First-principles data

With WC, we obtain for AgAlGaPt3 [Pmc21] (remark: doubtful: it includes the strain energy of another functional's geometry) an enthalpy of mixing ΔH_mix from the Pmc21 end members Ag4AlGa and Pt4AlGa of -42.19 meV per atom.